* m-ZrO₂ (001) slab in vacuum (P21/c, 6 cation layers), clean slab with optimized in-plane lattice vectors, areas as cleaved: r2SCAN+rVV10 (remark: not checked against measurements; the film left that phase as it relaxed, and what it became depends on the search) distance between cation planes 1 and 2, counting inward from the surface (average of top and bottom faces) 2.447 angstrom, distance between cation planes 2 and 3, counting inward from the surface (average of top and bottom faces) 2.867 angstrom, distance between cation planes 3 and 4, counting inward from the surface (average of top and bottom faces) 2.432 angstrom
* a free-standing (001) film of 6 cation layers cut from monoclinic (P21/c) Hf0.5Zr0.5O2, Hf and Zr in alternate planes, with 1 HF taken up on each face per 27 Å² cell: r2SCAN+rVV10 (remark: not checked against measurements; sensitive to the arrangement of H) interlayer spacing between cation layers 1 and 2 (numbered from the surface with the higher vacuum level) 2.627 angstrom, interlayer spacing between cation layers 2 and 3 (numbered from the surface with the higher vacuum level) 2.616 angstrom, interlayer spacing between cation layers 3 and 4 (numbered from the surface with the higher vacuum level) 2.618 angstrom, interlayer spacing between cation layers 4 and 5 (numbered from the surface with the higher vacuum level) 2.615 angstrom, interlayer spacing between cation layers 5 and 6 (numbered from the surface with the higher vacuum level) 2.628 angstrom
* freestanding (111)-oriented HfO₂ thin film 5 cation layers thick, cut from the ferroelectric orthorhombic Pca2_1 phase, P ∥ c, OH⁻(ads) on the P+ face and H⁺(ads) on the P− face, 2 of each per 45 Å² cell: r2SCAN+rVV10 (remark: not checked against measurements) cation interlayer distance d_1,2, counted from the positive polar face 2.915 angstrom, cation interlayer distance d_2,3, counted from the positive polar face 2.861 angstrom, cation interlayer distance d_3,4, counted from the positive polar face 2.865 angstrom, cation interlayer distance d_4,5, counted from the positive polar face 2.918 angstrom
* a free-standing (11-20) film of 10 cation layers cut from wurtzite (P63mc) ZnO, with 1 HCl taken up on each face per 29 Å² cell: r2SCAN+rVV10 (remark: not checked against measurements) distance between cation planes 1 and 2, counting inward from the surface (average of top and bottom faces) 1.581 angstrom, distance between cation planes 2 and 3, counting inward from the surface (average of top and bottom faces) 1.616 angstrom, distance between cation planes 3 and 4, counting inward from the surface (average of top and bottom faces) 1.617 angstrom, distance between cation planes 4 and 5, counting inward from the surface (average of top and bottom faces) 1.613 angstrom, distance between cation planes 5 and 6, counting inward from the surface (average of top and bottom faces) 1.618 angstrom
* a free-standing (10-10) film of 6 cation layers cut from wurtzite (P63mc) AlN, 2×1 cell, with 1 H2O taken up on each face per 31 Å² cell: r2SCAN+rVV10 (remark: not checked against measurements) distance between cation planes 1 and 2, counting inward from the surface (average of top and bottom faces) 2.689 angstrom, distance between cation planes 2 and 3, counting inward from the surface (average of top and bottom faces) 2.684 angstrom, distance between cation planes 3 and 4, counting inward from the surface (average of top and bottom faces) 2.686 angstrom
* a free-standing (110) film of 12 cation layers cut from anatase (I41/amd) TiO2, with 1 H2O taken up on each face per 25 Å² cell: r2SCAN+rVV10 (remark: not checked against measurements) distance between cation planes 1 and 2, counting inward from the surface (average of top and bottom faces) 1.197 angstrom, distance between cation planes 2 and 3, counting inward from the surface (average of top and bottom faces) 1.404 angstrom, distance between cation planes 3 and 4, counting inward from the surface (average of top and bottom faces) 1.284 angstrom, distance between cation planes 4 and 5, counting inward from the surface (average of top and bottom faces) 1.373 angstrom, distance between cation planes 5 and 6, counting inward from the surface (average of top and bottom faces) 1.300 angstrom, distance between cation planes 6 and 7, counting inward from the surface (average of top and bottom faces) 1.367 angstrom
* freestanding (112̄0)-oriented α-Al₂O₃ (corundum structure, R3̄c) film 3 cation layers thick, indexing cell: 4.8 × 4.8 × 13.0 Å, adsorbates: none: r2SCAN+rVV10 (remark: not checked against measurements; it may have no barrier to the lower form; only metastable) distance between cation planes 1 and 2, counting inward from the surface (average of top and bottom faces) 2.363 angstrom
* freestanding (011̄2)-oriented α-Ga₂O₃ (corundum structure, R3̄c) film 14 cation layers thick, indexing cell: 5.0 × 5.0 × 13.4 Å, adsorbates: none: r2SCAN+rVV10 (remark: not checked against measurements) distance between cation planes 1 and 2, counting inward from the surface (average of top and bottom faces) 1.378 angstrom, distance between cation planes 2 and 3, counting inward from the surface (average of top and bottom faces) 2.168 angstrom, distance between cation planes 3 and 4, counting inward from the surface (average of top and bottom faces) 1.514 angstrom, distance between cation planes 4 and 5, counting inward from the surface (average of top and bottom faces) 2.104 angstrom, distance between cation planes 5 and 6, counting inward from the surface (average of top and bottom faces) 1.531 angstrom, distance between cation planes 6 and 7, counting inward from the surface (average of top and bottom faces) 2.103 angstrom